Compound & Case & Theory & Remark & Result \\
\hline
the reaction Ta(CH3)2Cl* → Ta(CH3)2* + Cl* on Al-terminated Al3Ta(110) & - & RPBE//rev-vdW-DF2 & - & activation energy (E$_{a}$) relative to the adsorbed reactant state 0.41 eV \\
H abstraction from adsorbed AlH$_{2}$(N(CH$_{3}$)$_{3}$), giving AlH(N(CH$_{3}$)$_{3}$)* + H*, on Al-terminated Al$_{3}$Ti(110) & - & RPBE//rev-vdW-DF2 & - & activation energy (E$_{a}$) relative to the adsorbed reactant state 0.51 eV \\
the reaction Co(Cp)* → Co* + (Cp)* on Co(0001) & - & rev-vdW-DF2 & this method missed its lab check; the saddle has no imaginary mode on a rigid slab & activation energy (E$_{a}$) relative to the adsorbed reactant state 0.52 eV \\
dissociation of adsorbed BHCl$_{2}$ into adsorbed BHCl and Cl on Ru(0001) & - & optB88-vdW//rev-vdW-DF2 & the same calculation in rev-vdW-DF2 missed its lab check & activation energy (E$_{a}$) relative to the adsorbed reactant state 0.08 eV; TS energy vs. gas-phase reactant -1.91 eV \\
elementary step Co(CH$_{2}$CHCH$_{2}$)(CO)$_{2}$* → Co(CO)$_{2}$* + CH$_{2}$CHCH$_{2}$* on CoSi(100) with mixed Co/Si termination & - & r²SCAN+rVV10//rev-vdW-DF2 & the same calculation in rev-vdW-DF2 missed its lab check; the slab's lower magnetic state isn't used & activation energy (E$_{a}$) relative to the adsorbed reactant state 0.74 eV \\
reaction Al(CH3CH(CH2)CH3)3* → Al(CH3CH(CH2)CH3)2* + CH3CH(CH2)CH3* on Al-terminated RuAl(100) & - & rev-vdW-DF2 & this method missed its lab check & activation energy (E$_{a}$) relative to the adsorbed reactant state 0.57 eV; TS energy vs. gas-phase reactant -0.97 eV \\
elementary step AlCl2I* + * → AlCl2* + I* on θ-CuAl2(001) with Al termination & - & r²SCAN+rVV10//rev-vdW-DF2 & the same calculation in rev-vdW-DF2 missed its lab check & activation energy (E$_{a}$) relative to the adsorbed reactant state 0.32 eV; TS energy vs. gas-phase reactant -1.64 eV \\
reaction C2H2* → 2 CH* on Ni/Si-terminated NiSi(010) (axes b < a < c) & - & r²SCAN+rVV10//rev-vdW-DF2 & the same calculation in rev-vdW-DF2 missed its lab check; the barrier may be too low, as DFT didn't follow the whole path & activation energy (E$_{a}$) relative to the adsorbed reactant state 1.21 eV; TS energy vs. gas-phase reactant -1.90 eV \\
amidinate ligand transfer to the Al/Rh-terminated RhAl(110) surface (AlH$_{2}$(Me-amd)* → AlH$_{2}$* + Me-amd*) & Me-amd: N,N'-dimethylacetamidinate & RPBE//rev-vdW-DF2 & only an estimate, as no saddle converged; further bonds break past the saddle & activation energy (E$_{a}$) relative to the adsorbed reactant state 2.08 eV; TS energy vs. gas-phase reactant -0.46 eV \\
the reaction CH3C(O)2CC(CH2)O* → CH3C(O)O* + CH2C(C)O* on Mo(111) & - & optB88-vdW//rev-vdW-DF2 & the same calculation in rev-vdW-DF2 missed its lab check & activation energy (E$_{a}$) relative to the adsorbed reactant state 0.52 eV \\
the reaction Mo((CH3)3CN)(N(CH3)2)2* → Mo((CH3)3CN)(N(CH3)2)* + N(CH3)2* on Si-terminated tetragonal MoSi2(112) & - & rev-vdW-DF2 & this method missed its lab check; the barrier may be too low, as DFT didn't follow the whole path & activation energy (E$_{a}$) relative to the adsorbed reactant state 0.23 eV \\
NH$_{2}$* dissociation to NH* + H* over ε-TaN(10$\bar{1}$1) with N termination & - & rev-vdW-DF2 & this method missed its lab check & activation energy (E$_{a}$) relative to the adsorbed reactant state 1.00 eV \\
CH$_{3}$OH_ad → CH$_{3}$O_ad + H_ad on RhSi(011) (MnP-type, Si-terminated, axes b < a < c) & - & RPBE//rev-vdW-DF2 & - & activation energy (E$_{a}$) relative to the adsorbed reactant state 0.35 eV; TS energy vs. gas-phase reactant 0.03 eV \\
CH$_{3}$CH(CH$_{2}$)CH$_{3}$(ads) → CH$_{3}$CH(CH$_{2}$)CH$_{2}$(ads) + H(ads) on IrAl(110) with mixed Al/Ir termination & - & RPBE//rev-vdW-DF2 & - & activation energy (E$_{a}$) relative to the adsorbed reactant state 0.61 eV \\
the reaction N2H4* → NH2NH* + H* on Rh(111) precovered with 1.9 acac per nm² & 1.57 nm² cell, acac: acetylacetonate & rev-vdW-DF2 & this method missed its lab check on clean surfaces' barriers; the barrier may be too high, as the path starts above the reactants' lowest state & activation energy (E$_{a}$) relative to the adsorbed reactant state 1.31 eV; E$_{TS}$ − E(separately adsorbed products) 1.16 eV \\
reaction SiCH3* → CH3* + Si* on Si-terminated IrSi(011) (axes b < a < c) & - & optB88-vdW//rev-vdW-DF2 & the same calculation in rev-vdW-DF2 missed its lab check & activation energy (E$_{a}$) relative to the adsorbed reactant state 1.18 eV \\